Computed values

We ran r2SCAN on NaCrO₂ (sodium chromium oxide) [C2/m, monoclinic] and found that its elastic Debye temperature is 695.8 K. When RbBiTe2 [P63/mmc] is calculated with PBEsol, the elastic Debye temperature is 153.5 K. We ran PBEsol on NaPt₂S₃ [R3̄m, rhombohedral] and found that its elastic Debye temperature is 192.2 K. When LiSbSe₂ [R3̄m, rhombohedral] is calculated with PBEsol, the elastic Debye temperature is 261.9 K. We ran PBE on LuGa2AlO6 [R3] and found that its elastic Debye temperature is 508.1 K. As measured, Ni (Fm-3m) has a Debye temperature of 440 K (calorimetric). We ran r2SCAN on Ni (nickel) [Fm3̄m, cubic] and found that its elastic Debye temperature is 512.0 K. When Fe (Im-3m) is measured, the Debye temperature is 464 K (α). When bcc Fe [Im-3m] is calculated with PBEsol, the elastic Debye temperature is 524.1 K. When Rb₄HCl₃ [P4/mmm, tetragonal] is calculated with PBEsol+D3, the elastic Debye temperature is 175.5 K.